First-principles data

formula, space group, system, theory, remark, result
zincblende GaSb, "F-43m, No. 216", "substitutional Cr impurity at the Ga site, in its lowest form at each charge", r2SCAN meta-GGA, not checked against measurements, "acceptor level (1-/0) above E_v 0.25 eV; d(E_T − E_V)/dp, 0/-1 level 5 meV/GPa; pressure coefficient of the energy separation from the (0/-1) level up to the CBM 136 meV/GPa"
α-AlF3, "R-3c, No. 167", substitutional W impurity at the Al site, DD-RSH-CAM, "spin-orbit coupling matters here, and is left out; less sure for a partly filled d or f shell; a charge may not be stable; the host's gap may be too wide", triple acceptor level (3-/2-) above E_v 15.09 eV; triple acceptor level (3-/2-) below E_c 0.43 eV; transition level (4-/3-) above E_v 15.11 eV; transition level (4-/3-) below E_c 0.42 eV
w-AlN, -, "pair made of a substitutional S impurity at the N site and a substitutional Ti impurity at the Al site, in its lowest form at each charge", HSE06 hybrid DFT, not checked against measurements, "donor level (0/1+) above E_v 4.01 eV; d(E_T − E_V)/dp, +1/0 level 9 meV/GPa; pressure coefficient of the energy separation from the (+1/0) level up to the CBM 35 meV/GPa"
monoclinic HfO2, -, "pair made of a substitutional C impurity at the O site and a substitutional Ta impurity at the Hf site, in its lowest form at each charge", HSE06 hybrid DFT, its two charges lie on unlike sites or axes; not checked against measurements, "transition level (1-/2+) above E_v 2.66 eV; d(E_T − E_V)/dp, +2/-1 level 3 meV/GPa; pressure coefficient of the energy separation from the (+2/-1) level up to the CBM -2 meV/GPa"